Simulation summary

Calculations on Ti(NH)I3* → TiI3* + NH* on N/Ti-terminated TiN(100) with r2SCAN+rVV10//rev-vdW-DF2 (remark: this method puts whole depositions too far uphill) yield an energy of reaction with all species adsorbed separately of 1.94 eV.
With optB88-vdW//rev-vdW-DF2, we obtain for CH3C(O)CHCCH2* → CH3CO* + CH2CCH* on Si-terminated IrSi(011) (b < a < c) (remark: not checked against measurements) an energy of reaction with all species adsorbed separately of 0.52 eV.
Calculations on the reaction SiH3(NiPr2) → C6H16NSi* + H* (by C-H scission; SiH3(NiPr2) = (diisopropylamino)silane) on Mo (110), bare (1.12 nm² supercell) with optB88-vdW//r2SCAN+rVV10 (remark: not checked against measurements) yield a reaction energy with the products still adsorbed, referenced to the separated reactants of -2.73 eV.
With RPBE//rev-vdW-DF2, we obtain for the bond scission of adsorbed SiCl2(CH3)2 that gives SiCl(CH3)2* and Cl* on iridium (111) (remark: not checked against measurements) an energy of reaction with all species adsorbed separately of -0.60 eV.
With optB88-vdW//rev-vdW-DF2, we obtain for Al(C2H5)(CH3)(ads) → Al(C2H5)(ads) + CH3(ads) on Al3Ti(110) with Al termination (remark: this method puts whole depositions too far uphill) an energy of reaction with all species adsorbed separately of 0.08 eV.
Calculations on MoF* → Mo* + F* on Si-terminated Mo5Si3(110) with r2SCAN+rVV10//rev-vdW-DF2 (remark: this method puts whole depositions too far uphill) yield an energy of reaction with all species adsorbed separately of 0.84 eV.
With rev-vdW-DF2, we obtain for the reaction RuO4* → RuO3* + O* on Ru(0001) precovered with 7.9 CO per nm² (1.02 nm² cell) (remark: this method puts whole depositions too far uphill; a bond is so stretched that an adsorbate may be little more than its pieces; an adsorbed state may be short-lived; it may split as it lands; a ligand has nearly left the adsorbed molecule) an energy of reaction with all species adsorbed separately of -1.09 eV.
With optB88-vdW//r2SCAN+rVV10, we obtain for the reaction O-H* + Ru(tmm)(CO)3 → O-Ru(CO)3(tmm·H)* (Ru(tmm)(CO)3 = tricarbonyl(trimethylenemethane)ruthenium) at a full inhibitor layer of pyridine (bound by pyridine + H* → C5H6N*; 1.4 per nm²) on amorphous TiO2 with 4.1 OH per nm² (1.46 nm² cell) (remark: not checked against measurements; one patch of a glass that a learned potential made; the reference layer relaxed to a lower form) a reaction energy with the products still adsorbed, referenced to the separated reactants of -0.69 eV.
Calculations on the reaction Ru(CO)3(tmm·H)* + H2 → Ru(CO)2(tmm·H)(H2)* + CO on β-Si3N4(0001) with 6.0 OH and 6.0 NH per nm², carrying the product of O-H* + Ru(tmm)(CO)3 → O-Ru(CO)3(tmm·H)* (1.50 nm² supercell) with r2SCAN+rVV10 (remark: not checked against measurements; the slab has a lower form) yield a reaction energy with the products still adsorbed, referenced to the separated reactants of 0.71 eV, a reaction energy from the separated reactants to the separated products of 0.87 eV and a by-product desorption energy of 0.16 eV.
Calculations on the reaction Al(CH3)2* + TaF5* → Al(CH3)2F* + TaF4* on Al-terminated Al3Ta(110) with optB88-vdW//rev-vdW-DF2 (remark: this method puts whole depositions too far uphill) yield an energy of reaction with all species adsorbed separately of -0.74 eV.
With r2SCAN+rVV10//rev-vdW-DF2, we obtain for the surface reaction TiI(ads) → Ti(ads) + I(ads) on Si-terminated C49-phase TiSi2(021) (a < c < b setting) (remark: this method puts whole depositions too far uphill) an energy of reaction with all species adsorbed separately of 0.49 eV.
With r2SCAN+rVV10//rev-vdW-DF2, we obtain for the reaction SiH* → H* + Si* on Si-terminated ZrSi2(021) (axes c < a < b) (remark: not checked against measurements) an energy of reaction with all species adsorbed separately of -0.21 eV.
With r2SCAN+rVV10//rev-vdW-DF2, we obtain for the surface reaction CH3CH2OH(ads) + Cl(ads) → CH3CH2O(ads) + HCl(ads) on Cu(111) (remark: not checked against measurements) an energy of reaction with all species adsorbed separately of 1.15 eV.
With RPBE//rev-vdW-DF2, we obtain for the reaction cyclo[CH(SiI)CHCHCHCH]* → cyclo[CH(Si)CHCHCHCH]* + I* on Si-terminated hexagonal MoSi2(10-11) (remark: not checked against measurements; the surface itself rearranges) an energy of reaction with all species adsorbed separately of -0.48 eV.
With optB88-vdW//rev-vdW-DF2, we obtain for the reaction CH3C(CH)O* → CH3CCH* + O* on Al/Co-terminated CoAl(110) (remark: not checked against measurements) an energy of reaction with all species adsorbed separately of -1.11 eV.
Calculations on the reaction CH3C(CH)CH2* → CH3C(CH)CH* + H* on Al/Sc-terminated Al3Sc(111) with rev-vdW-DF2 (remark: not checked against measurements) yield an energy of reaction with all species adsorbed separately of -0.43 eV.